First-principles data

CaMn<sub>2</sub>Na<sub>2</sub>O<sub>12</sub>SiV<sub>2</sub> (I4<sub>1</sub>/acd)
functional: HSE06
calculated direct gap E<sub>g</sub>^dir: 2.71 eV

N<sub>4</sub>NbSc<sub>3</sub> (P6<sub>3</sub>/mmc)
functional: r²SCAN
formation energy: -2.03 eV atom⁻¹

Al<sub>2</sub>CuLiO<sub>4</sub> (P-3m1)
functional: r²SCAN
K<sub>0</sub>: 166 GPa

O<sub>2</sub>RbSc (P2<sub>1</sub>2<sub>1</sub>2<sub>1</sub>), (101) surface plane
functional: r²SCAN
surface energy: 0.89 J/m2

Bi<sub>4</sub>In<sub>3</sub>Rh<sub>3</sub> (Im-3m), (111) surface plane
functional: r²SCAN+rVV10
work function Φ: 4.04 eV

LiBa15GdNi15O32 (P1)
functional: r²SCAN+U
net magnetic moment μ: 0.00 μB/atom

Cr<sub>3</sub>O<sub>5</sub>Rb (P2<sub>1</sub>/m)
functional: r²SCAN
atomic volume: 11.7 Å^3/atom

SmCo2RuB2 (Cmmm), (041) surface
functional: r²SCAN
surface energy: 2.18 J/m2

N<sub>10</sub>O<sub>6</sub>Re<sub>4</sub>Si<sub>5</sub>Zn<sub>3</sub> (Cm), spin-unpolarized
functional: r²SCAN
crystallographic density D<sub>x</sub>: 7.94 g cm⁻³
cohesion energy: 5.54 eV atom⁻¹

As<sub>2</sub>Ca<sub>2</sub>Cd<sub>2</sub>Se<sub>2</sub>Yb (R-3m)
functional: r²SCAN
ε<sub>elec</sub> from r2SCAN: 12.47

B<sub>5</sub>Hf<sub>3</sub>Hg<sub>2</sub> (P-3m1)
functional: r²SCAN
net magnetic moment μ: 0.00 μB/atom

RaCdSiTe4 (Ama2)
functional: r²SCAN+rVV10
atomic volume: 37.2 Å^3/atom